Computed values

Task: estimate the r2SCAN+rVV10 result for a rearranged form of fluorinated β-Ga2O3(010), with terminal F and bridging F, after replacing 4.4 O per nm² by 2 F each (1.37 nm² cell) (remark: a rebuilt layer, which a real surface needn't reach).
Answer: HOMO level of the slab's upper half relative to vacuum -9.52 eV and lowest empty level of the top half of the slab, measured from vacuum -5.48 eV

Q: What does r2SCAN ΔSCF on r2SCAN+rVV10 geometries give for a Cl atom (bonded to Hf of the surface; accepting an H bond from N, accepting an H bond from O) of reacted SiMe3Cl (split into C3H9Si (on N) and Cl (on Hf)) on aminated monoclinic HfO2(001) slab with 3.8 NH2 and 3.8 OH per nm², both in bridge sites (coverage = 0.95/nm2) (remark: its lab check passed, but had no case like this; the surface is metastable, as it has a lower form; other products may be lower)?
A: The Cl 2p3/2 BE (vs. E_vac of the adsorbate-free surface, one-point calibration to experiment) is 202.12 eV.

Task: estimate the DFT (r2SCAN) result for an O atom (bonded to 2 In, 1 Ga and 1 Zn; 3.94 Å from the defect) at an O vacancy (charge 0; the missing O was bonded to 4 In; nearest metals In at 1.7 Å, In at 2.1 Å, In at 2.2 Å, In at 2.4 Å and Ga at 3.4 Å) in amorphous In-Ga-Zn oxide (In:Ga:Zn = 3:1:2) (remark: such values missed their lab check; a learned potential made the glass; includes a lasting rearrangement of the glass; the sign means little, as η is near 1).
Answer: ¹⁷O C_Q -3.17 MHz and EFG asymmetry parameter η 0.99

Q: What does RPBE//rev-vdW-DF2 give for the reaction Ru(Me-amd)2(CO)2(g) → Ru(s) + 9/2 C(s) + CO2(g) + 2 N2(g) + 9/2 CH4(g) (Me-amd: N,N'-dimethylacetamidinate) (remark: this method missed its lab check, putting depositions too far uphill)?
A: The electronic energy of reaction is -4.24 eV, the Gibbs free energy change at 200 °C for gaseous reactants and products each at 1 bar is -8.56 eV, the Gibbs free energy change at 300 °C for gaseous reactants and products each at 1 bar is -9.35 eV and the Gibbs free energy change at 400 °C for gaseous reactants and products each at 1 bar is -10.13 eV.

Task: estimate the scalar-relativistic PBE0 result for an isolated pair of neutral Be and Zn atoms (lowest electronic state found, relative to the separate atoms) (remark: not checked against measurements).
Answer: pair interaction energy at an interatomic distance of 0.1 Å 8511.1 eV, pair interaction energy at an interatomic distance of 0.125 Å 5928.5 eV, pair interaction energy at an interatomic distance of 0.15 Å 4312.0 eV, pair interaction energy at an interatomic distance of 0.2 Å 2459.4 eV, pair interaction energy at an interatomic distance of 0.25 Å 1509.6 eV and pair interaction energy at an interatomic distance of 0.3 Å 987.1 eV

Task: estimate the harmonic transition-state theory on r2SCAN+rVV10//rev-vdW-DF2 result for the reaction MoOCl4* → MoOCl3* + Cl* on Si-terminated tetragonal MoSi2(112) precovered with 12.1 O per nm² (1.24 nm² cell) (remark: the same calculation in rev-vdW-DF2 missed its lab check on clean surfaces' barriers; the surface itself rearranges; an adsorbed state may be short-lived; it may split as it lands; the layer has a lower arrangement that the search missed; may include a further rebuilding of the surface).
Answer: log10(k_1/s⁻¹), forward step, T = 200 °C 6.7, log10(k_1/s⁻¹), forward step, T = 300 °C 8.1 and log10(k_1/s⁻¹), forward step, T = 400 °C 9.1

Task: estimate the RPBE result for Al (space group Fm-3m) (constant hydrostatic P = 4 GPa, tension ∥ [111], other σ_ij relaxed, σ and ε referenced to the state under P alone).
Answer: true stress at 15% tensile strain 11.0 GPa

Q: What does DFT (r2SCAN) give for a Zr interstitial (Zr(i)) in monoclinic ZrO2 (space group P2_1/c) (ground-state structure at each charge state q) (remark: the supercell may bias an open shell's anisotropy; not checked against measurements)?
A: The dE_f/dε_∥ ((001) biaxial strain, tension positive, charge state +3, E_F = E_VBM) is -196 meV/% and the ∂E_form/∂ε for [100] uniaxial loading with free lateral relaxation, tensile strain positive, charge +3, Fermi energy at the VBM is -28 meV/%.

Q: What does LAK + defect scattering theory give for Si on Mo's site in Mo5Si3 (space group I4/mcm) (the 16k Mo site) (remark: not checked against measurements)?
A: The orientationally averaged specific residual resistivity (dilute limit) is 39.7 μΩ cm per at.%.

Task: estimate the DFT (r2SCAN) result for the embedded four-layer slab with cubic stacking on (0001) in Y (space group P6_3/mmc) (two-interface total) (remark: not checked against measurements).
Answer: fault energy per unit area 297 mJ/m² and unrelaxed fault energy 310 mJ/m²

Q: What does ωB97M-V//ωB97X-D3(BJ) give for gaseous SF4Br (name: bromotetrafluorosulfur)?
A: The Br-centred 4p character of the orbital holding the additional electron in the structurally relaxed anion is 80 %, the F-centred 2p character of the orbital holding the additional electron in the structurally relaxed anion is 8 %, the S-centred 3p character of the orbital holding the additional electron in the structurally relaxed anion is 6 %, the S-centred 3s character of the orbital holding the additional electron in the structurally relaxed anion is 5 % and the root-mean-square radius of the excess electron's orbital at the optimized anion geometry is 1.8 Å.

Task: estimate the harmonic transition-state theory on optB88-vdW//rev-vdW-DF2 result for the reaction Ni(CH3C(O)CHC(CH2)O)* → Ni* + CH3C(O)CHC(CH2)O* on Si-terminated NiSi2(111) (remark: the same calculation in rev-vdW-DF2 missed its lab check on barriers; the saddle has no imaginary mode on a rigid slab; the surface itself rearranges; the barrier may be too low, as DFT didn't follow the whole path; an earlier saddle may be higher).
Answer: log10(k_1/s⁻¹), forward step, T = 200 °C 2.6, log10(k_1/s⁻¹), forward step, T = 300 °C 4.2, log10(k_1/s⁻¹), forward step, T = 400 °C 5.4 and 300 °C reverse rate constant per site at unit coverages, log10(k/s⁻¹) 5.2